DFT results

At the r2SCAN level, an O atom (bonded to 2 In and 2 Zn; 2.90 Å from the defect) at two interstitial H from a split H2 (charge 0; as one H on metal and a hydroxyl; the metals nearest to either H are Zn at 1.7 Å, Zn at 1.8 Å, Zn at 2.2 Å, In at 2.6 Å and In at 2.8 Å) in amorphous In-Ga-Zn oxide (In:Ga:Zn = 2:1:3) (remark: such values missed their lab check; a learned potential made the glass) shows an oxygen-17 quadrupolar coupling C_Q of 1.19 MHz and a quadrupolar asymmetry parameter ηQ of 0.58.

According to HSE06 on r2SCAN geometries, an O atom (bonded to 3 In and 1 Ga; to 2 In and 1 Ga without the defect; 2.49 Å from the defect) at an O vacancy holding one H (charge -1; as H on metal; the missing O was bonded to 3 In and 1 Ga; nearest metals In at 2.0 Å, Ga at 2.1 Å, In at 2.2 Å, In at 2.2 Å and Zn at 3.3 Å) in amorphous In-Ga-Zn oxide (In:Ga:Zn = 3:1:2) (remark: such values missed their lab check; a learned potential made the glass; it may ionize in a larger cell; metals trap two of the electrons, and in HSE06 such forms are almost never as stable as charge +1; the sign means little, as η is near 1) has an oxygen-17 quadrupolar coupling C_Q of -2.60 MHz.

At the LAK on r2SCAN geometries level, an O atom (bonded to 2 In and 1 Zn; to 2 In and 2 Zn without the defect; 2.88 Å from the defect) at an O vacancy with one H 2.9 Å away (charge -1; as H on metal; the missing O was bonded to 1 In and 3 Zn; the metals nearest to the vacant site are Zn at 1.5 Å, Zn at 1.6 Å, Zn at 1.9 Å, In at 2.7 Å and In at 2.9 Å) in amorphous In-Zn oxide (In:Zn = 1:2) (remark: such values missed their lab check; a learned potential made the glass; metals trap two of the electrons, and in HSE06 such forms are almost never as stable as charge +1) shows an oxygen-17 quadrupolar coupling C_Q of 3.52 MHz.

At the r2SCAN level, an O atom (bonded to 2 Ga and 1 Zn; 2.56 Å from the defect) at an O vacancy holding two H (charge 0; as two H on metals; the missing O was bonded to 2 In, 1 Ga and 1 Zn; nearest metals In at 2.0 Å, Ga at 2.3 Å, Zn at 2.6 Å, In at 2.6 Å and Zn at 3.5 Å) in amorphous InGaZnO4 with a low mass density of 4.75 g cm⁻³ (remark: such values missed their lab check; a learned potential made the glass; includes a lasting rearrangement of the glass) shows an oxygen-17 quadrupolar coupling C_Q of 5.01 MHz and a quadrupolar asymmetry parameter ηQ of 0.88.

According to LAK on r2SCAN geometries, an O atom (bonded to 1 In and 2 Ga; 3.10 Å from the defect) at an O vacancy holding two H (charge +2; as one H on metal and a hydroxyl; the missing O was bonded to 1 In, 2 Ga and 1 Zn; nearest metals Ga at 1.8 Å, Ga at 2.3 Å, In at 2.4 Å, Zn at 2.8 Å and Ga at 3.4 Å) in amorphous In-Ga-Zn-O (In:Ga:Zn = 2:3:1) (remark: such values missed their lab check; a learned potential made the glass) has an oxygen-17 quadrupolar coupling C_Q of 4.70 MHz.

At the HSE06 on r2SCAN geometries level, an O atom (bonded to 2 In and 2 Zn; 2.83 Å from the defect) at an O vacancy (charge 0; the missing O was bonded to 2 In and 1 Zn; nearest metals Zn at 1.2 Å, In at 1.9 Å, In at 2.1 Å, Zn at 3.2 Å and Zn at 3.4 Å) in amorphous In-Zn oxide (In:Zn = 1:3) (remark: such values missed their lab check; a learned potential made the glass) shows an oxygen-17 quadrupolar coupling C_Q of 4.32 MHz.

According to r2SCAN with semicore states, an O atom (bonded to 4 In at 2.15 to 2.24 Å) in amorphous In-Ga-Zn-O (In:Ga:Zn = 10:1:1) (melt-quench model no. 7, without defects) (remark: such values missed their lab check; a learned potential made the glass) has an oxygen-17 quadrupolar coupling C_Q of 1.40 MHz.

At the r2SCAN level, an O atom (bonded to 3 In; 3.09 Å from the defect) at an O vacancy with one H 2.8 Å away (charge -1; as H on metal; the missing O was bonded to 4 In; the metals nearest to the vacant site are In at 1.8 Å, In at 2.1 Å, In at 2.1 Å, In at 2.6 Å and In at 3.7 Å) in amorphous In2O3 (remark: such values missed their lab check; a learned potential made the glass; it may ionize in a larger cell; metals trap two of the electrons, and in HSE06 such forms are almost never as stable as charge +1) shows an oxygen-17 quadrupolar coupling C_Q of 4.01 MHz and a quadrupolar asymmetry parameter ηQ of 0.87.

According to LAK on r2SCAN geometries, an O atom (bonded to 3 In and 1 Ga at 2.01 to 2.28 Å) in amorphous In-Ga-O with In:Ga = 3:1 (melt-quench model no. 5, without defects) (remark: such values missed their lab check; a learned potential made the glass) has an oxygen-17 quadrupolar coupling C_Q of 2.41 MHz.

According to LAK on r2SCAN geometries, an O atom (bonded to 3 Ga; 2.92 Å from the defect) at an O vacancy holding one H (charge -1; as H on metal; the missing O was bonded to 3 Ga; nearest metals Ga at 1.6 Å, Ga at 1.9 Å, Ga at 2.1 Å, Ga at 3.2 Å and Ga at 3.4 Å) in amorphous Ga2O3 (remark: such values missed their lab check; a learned potential made the glass; metals trap two of the electrons) has an oxygen-17 quadrupolar coupling C_Q of 4.76 MHz.

At the HSE06 on r2SCAN geometries level, an O atom (bonded to 2 In and 2 Ga; 3.37 Å from the defect) at interstitial H (charge +1; as a hydroxyl; nearest metals Zn at 2.2 Å, Zn at 2.6 Å, Ga at 2.7 Å, Ga at 2.8 Å and In at 2.9 Å) in amorphous In-Ga-Zn-O (In:Ga:Zn = 1:2:1) (remark: such values missed their lab check; a learned potential made the glass) shows an oxygen-17 quadrupolar coupling C_Q of -2.74 MHz.

At the HSE06 on r2SCAN geometries level, an O atom (neighbours In at 2.09 Å (which has 4 O), In at 2.10 Å (5 O), Ga at 2.10 Å (5 O), In at 2.15 Å (6 O); 2.67 Å from the defect) at an O vacancy with one H 2.2 Å away (charge -1; as H on metal; the missing O was bonded to 4 In; the metals nearest to the vacant site are In at 1.8 Å, In at 2.0 Å, In at 2.4 Å, In at 2.6 Å and In at 3.7 Å) in amorphous In-Ga-Zn oxide (In:Ga:Zn = 3:1:1) (remark: such values missed their lab check; a learned potential made the glass; it may ionize in a larger cell; metals trap two of the electrons, and in HSE06 such forms are almost never as stable as charge +1) shows an oxygen-17 quadrupolar coupling C_Q of -1.67 MHz and a quadrupolar asymmetry parameter ηQ of 0.63.

According to r2SCAN, an O atom (bonded to 3 Ga; 3.31 Å from the defect) at interstitial H (charge +1; as a hydroxyl; nearest metals Ga at 2.5 Å, Ga at 2.6 Å, In at 2.7 Å, Ga at 3.2 Å and Ga at 3.4 Å) in amorphous In-Ga-O with In:Ga = 1:5 (remark: such values missed their lab check; a learned potential made the glass; includes a lasting rearrangement of the glass) has an oxygen-17 quadrupolar coupling C_Q of 6.58 MHz and a quadrupolar asymmetry parameter ηQ of 0.27.

At the r2SCAN with semicore states level, an O atom (bonded to 1 Ga and 3 Zn at 1.88 to 2.10 Å) (the lower in coupling of 2 such) in amorphous In-Ga-Zn-O (In:Ga:Zn = 1:3:6) (melt-quench model no. 8, without defects) (remark: such values missed their lab check; a learned potential made the glass) shows an oxygen-17 quadrupolar coupling C_Q of -1.89 MHz.

At the r2SCAN level, an O atom (bonded to 3 Ga; 2.99 Å from the defect) at an O vacancy (charge 0; the missing O was bonded to 2 Ga and 1 Zn; nearest metals Ga at 1.4 Å, Ga at 1.7 Å, Zn at 2.1 Å, Ga at 3.5 Å and Ga at 3.8 Å) in amorphous Ga-Zn-O with Ga:Zn = 2:1 (remark: such values missed their lab check; a learned potential made the glass) shows an oxygen-17 quadrupolar coupling C_Q of 4.69 MHz and a quadrupolar asymmetry parameter ηQ of 0.67.

According to HSE06 on r2SCAN geometries, an O atom (bonded to 1 Ga and 2 Zn; to 1 Ga and 3 Zn without the defect; 3.16 Å from the defect) at an O vacancy holding one H (charge -1; as H on metal; the missing O was bonded to 2 Ga and 1 Zn; nearest metals Ga at 1.6 Å, Zn at 2.0 Å, Ga at 2.9 Å, Zn at 3.0 Å and Zn at 3.3 Å) in amorphous Ga-Zn-O with Ga:Zn = 1:5 (remark: such values missed their lab check; a learned potential made the glass; metals trap two of the electrons, and in HSE06 such forms are almost never as stable as charge +1) has an oxygen-17 quadrupolar coupling C_Q of -3.18 MHz.

At the r2SCAN level, an O atom (bonded to 3 Ga; 3.08 Å from the defect) at interstitial H (charge -1; as H on metal; nearest metals Ga at 1.6 Å, Ga at 2.1 Å, Ga at 2.5 Å, Ga at 3.0 Å and Ga at 3.7 Å) in amorphous Ga-Zn-O with Ga:Zn = 5:1 (remark: such values missed their lab check; a learned potential made the glass; usually not the lowest form at this charge; includes a lasting rearrangement of the glass) shows an oxygen-17 quadrupolar coupling C_Q of 5.91 MHz and a quadrupolar asymmetry parameter ηQ of 0.14.

According to r2SCAN, an O atom (bonded to 2 Ga and 1 Zn; 3.69 Å from the defect) at an O vacancy (charge +2; the missing O was bonded to 1 In, 2 Ga and 1 Zn; nearest metals In at 2.0 Å, Ga at 2.3 Å, Zn at 2.4 Å, Ga at 2.4 Å and In at 2.7 Å) in amorphous In-Ga-Zn-O (In:Ga:Zn = 1:3:2) (remark: such values missed their lab check; a learned potential made the glass; includes a lasting rearrangement of the glass) has an oxygen-17 quadrupolar coupling C_Q of -4.70 MHz and a quadrupolar asymmetry parameter ηQ of 0.56.

At the LAK on r2SCAN geometries level, an O atom (bonded to 2 In and 1 Ga; 2.75 Å from the defect) at an O vacancy holding one H (charge -1; as H on metal; the missing O was bonded to 3 In and 1 Ga; nearest metals In at 1.9 Å, Ga at 2.1 Å, In at 2.1 Å, In at 2.6 Å and In at 3.3 Å) in amorphous In-Ga-O with In:Ga = 2:1 (remark: such values missed their lab check; a learned potential made the glass; the structure isn't a minimum in HSE06; it may ionize in a larger cell; metals trap two of the electrons, and in HSE06 such forms are almost never as stable as charge +1) shows an oxygen-17 quadrupolar coupling C_Q of 3.77 MHz.

At the r2SCAN level, an O atom (bonded to 4 Zn; 2.86 Å from the defect) at an O vacancy holding one H (charge -1; as H on metal; the missing O was bonded to 2 In and 2 Zn; nearest metals Zn at 1.8 Å, In at 2.3 Å, In at 2.4 Å, Zn at 2.7 Å and Zn at 3.6 Å) in amorphous In-Zn-O with In:Zn = 1:5 (remark: such values missed their lab check; a learned potential made the glass; it may ionize in a larger cell; metals trap two of the electrons, and in HSE06 such forms are almost never as stable as charge +1) shows an oxygen-17 quadrupolar coupling C_Q of 1.63 MHz and a quadrupolar asymmetry parameter ηQ of 0.58.

According to LAK on r2SCAN geometries, an O atom (bonded to 1 Ga and 2 Zn at 1.83 to 1.91 Å) in amorphous Ga-Zn-O with Ga:Zn = 1:1 (melt-quench model no. 3, without defects) (remark: such values missed their lab check; a learned potential made the glass) has an oxygen-17 quadrupolar coupling C_Q of 5.67 MHz.

According to r2SCAN, an O atom (bonded to 3 Ga; 2.32 Å from the defect) at an O vacancy holding two H (charge 0; as two H on metals; the missing O was bonded to 2 Ga and 1 Zn; nearest metals Zn at 1.7 Å, Ga at 2.3 Å, Ga at 2.3 Å, Zn at 3.4 Å and Ga at 3.4 Å) in amorphous Ga-Zn-O with Ga:Zn = 1:2 (remark: such values missed their lab check; a learned potential made the glass) has an oxygen-17 quadrupolar coupling C_Q of 5.18 MHz and a quadrupolar asymmetry parameter ηQ of 0.26.

According to r2SCAN, an O atom (bonded to 2 In and 1 Ga; 3.74 Å from the defect) at an O vacancy holding two H (charge +2; as one H on metal and a hydroxyl; the missing O was bonded to 2 In and 1 Ga; nearest metals Ga at 1.9 Å, In at 2.3 Å, In at 2.4 Å, In at 3.4 Å and Ga at 3.5 Å) in amorphous In-Ga-O with In:Ga = 1:2 (remark: such values missed their lab check; a learned potential made the glass; includes a lasting rearrangement of the glass) has an oxygen-17 quadrupolar coupling C_Q of 4.92 MHz and a quadrupolar asymmetry parameter ηQ of 0.21.

At the LAK on r2SCAN geometries level, an O atom (bonded to 4 In; 2.89 Å from the defect) at an O vacancy holding one H (charge +1; as H on metal; the missing O was bonded to 2 In and 2 Zn; nearest metals Zn at 1.7 Å, In at 2.0 Å, In at 2.6 Å, Zn at 2.8 Å and Zn at 3.0 Å) in amorphous In-Ga-Zn-O (In:Ga:Zn = 5:1:6) (remark: such values missed their lab check; a learned potential made the glass; the sign means little, as η is near 1) shows an oxygen-17 quadrupolar coupling C_Q of -3.15 MHz.